## Ba2 Mo1 O6 Pb1 (space group I4/m, No. 87)
DFT-PBEsol results
remark: doubtful
electron effective mass: 2.04 m_e

## CuAlS2 (space group P42/m)
HLE17 results
remark: doubtful: the result may have an error that comes from the set-up or the analysis
electron effective mass: 1.22 m_e
expt.: CuAlS2 (I-42d): electron mass = 0.12 m_e (single crystal, exciton reflectivity analysis)

## ZnAl2O4 spinel (space group Fd-3m), +3% shear strain between [001] and [110]
MGGAC results
electron effective mass: 0.38 m_e

## Ba1 Hf1 O8 Sb2 (space group C2/m, No. 12), +1.5% (001) biaxial strain
DFT-r2SCAN results
electron effective mass: 0.48 m_e

## chalcopyrite CuAlTe<sub>2</sub>, -1.5% (001) biaxial strain
DFT-r2SCAN results
remark: doubtful
electron effective mass: 0.37 m_e

## O4 Sn2 Ti1 (space group P4<sub>2</sub>/mbc, No. 135)
mBEEF results
electron effective mass: 1.35 m_e

## As1 K3 S4 (space group I-43m, No. 217), in the Rb<sub>3</sub>AsS<sub>4</sub> lattice
DFT-PBEsol results
electron effective mass: 0.90 m_e

## Ag1 Cd1 P1 S4 (space group I-4, No. 82), in the NaCdPS<sub>4</sub> lattice
DFT (LDA) results
electron effective mass: 0.22 m_e

## H1 I2 Lu1 (space group P6<sub>3</sub>/mmc, No. 194)
r2SCAN-L results
electron effective mass: 0.67 m_e

## rhombohedral Lu<sub>6</sub>MoO<sub>12</sub> (space group R-3, No. 148), uniaxial [0001] strain of -1%
DFT-PBEsol results
remark: doubtful
electron effective mass: 2.60 m_e

## C1 S2 (space group Pbcn, No. 60), at 6 GPa
r2SCAN+D3(BJ) results
electron effective mass: 0.77 m_e

## I3 In1 Pb1 (space group Cmcm, No. 63)
AM05 results
electron effective mass: 0.33 m_e